Within r²SCAN-L, Sc2Zr2FeRuCo2 (I4mm) (+2.4% biaxial strain in the (001) plane) is found to have a V/N of 16.5 Å³/atom.
Within optB88-vdW, orthorhombic Al₃P₂As (Imm2, #44) ((100)-plane biaxial strain: +1.5%) is found to have a V/N of 22.1 Å³/atom.